We ran DFT (r2SCAN) on Co2 Ni8 Pt1(001) surface (space group C2/m) (film thickness 10.7 Å) and found that its calculated band gap E_g is 0.00 eV.
When O substituting for C in 2H-SiC (sublattice concentration 1/18) is calculated with TPSS, the median energy of optical transitions is 6.334 eV.
When Al1 As2 B7 P6 (space group P3m1) is calculated with GFN1-xTB (tight binding), the density of states within about 0.4 eV of the Fermi energy is 0.127 states/eV per atom.
We ran LAK on Ga substituting for Cu in B2 PdCu (12.5% Ga doping) and found that its density of states within about 0.4 eV of the Fermi energy is 0.359 states/eV per atom.
We ran DFT (r2SCAN) on Ag3 Au2 Mg2(100) surface (space group C2/m) (film thickness 4.4 Å) and found that its density of states within about 0.2 eV of the Fermi energy is 0.305 states/eV per atom.
When C1 Ga1 Hf2(11-20) surface (space group R-3m) (film thickness 9.8 Å) is calculated with DFT (r2SCAN), the average nearest-neighbor distance ⟨d_NN⟩ is 2.357 Å, the distance between the top and bottom atomic planes of the slab is 8.063 Å and the closest atom–atom distance is 2.149 Å.
When a neutral Hf-on-Zr antisite defect in Hf1 Ir4 Zn2 Zr1 (space group P4/mmm) (32-atom simulation cell) is calculated with DFT (r2SCAN), the mean outward displacement of first-shell atoms from the defect site is -0.010 Å and the greatest distance moved by any host atom is 0.010 Å.
We ran HSEsol on Bi1 Pu2 Sb1 (space group P4/mmm) and found that its calculated band gap E_g is 0.00 eV.
When Co2 Li3 Ti3 (space group P-62m) is calculated with PBEsol+DMFT, the calculated band gap E_g is 0.00 eV.
When Bi substituting for Se (site 1 of 4) in Ge1 Se4 Sn3 (space group Pm) (sublattice concentration 1/16) is calculated with mBEEF (remark: doubtful: it includes the strain energy of another functional's geometry), the substitution energy is 1.54 eV.
When Ga4 P3 Sb1(010) surface (space group Cm) (film thickness 7.9 Å) is calculated with DFT (LDA) (remark: doubtful: it includes the strain energy of another functional's geometry), the surface energy γ is 0.79 J/m^2.
When B3 N2 Zr6 (space group C2/m) is calculated with DFT (r2SCAN), the a-axis lattice constant is 5.872 Å, the cell length b is 10.15 Å, the c-axis lattice parameter is 5.816 Å, the density ρ is 6.184 g/cm3, the average nearest-neighbor distance ⟨d_NN⟩ is 2.326 Å and the β angle of the conventional unit cell is 109.6 degrees.